Calculated properties

When Zr2Ta2CoIrSi4 (C222) is calculated with DFT-HSE06, the total magnetic moment per atom is 0.32 μB/atom. We ran rVV10 on FeC2N2SeS (#8) (remark: not the ground state) and found that its total magnetic moment per atom is 0.57 μB/atom. When Heusler TiCo2Al (+1.2% biaxial strain in the (001) plane) is calculated with BLYP, the total magnetic moment per atom is 0.25 μB/atom. Experimentally, unstrained TiCo2Al (L2_1, Fm-3m) has a saturation moment per atom of 0.175 μB. We ran WC on VFeSb (#194) (+1.5% uniaxial strain along [1-100]) (remark: doubtful) and found that its total magnetic moment per atom is 0.00 μB/atom. When HfVSe4 (#10) is calculated with DFT-r2SCAN, the total magnetic moment per atom is 0.19 μB/atom. When FeVF6 (Fm-3m) (on the lattice of FeNbF6) is calculated with DFT-r2SCAN (remark: doubtful: the cells may be in different spin or electronic states, so their differences needn't come from the stated change), the total magnetic moment per atom is 0.85 μB/atom. We ran DFT-r2SCAN on Ti3Mn2Ru (#123) (remark: doubtful) and found that its total magnetic moment per atom is 0.28 μB/atom. We ran LAK on Co5Pd (#164) and found that its total magnetic moment per atom is 1.63 μB/atom.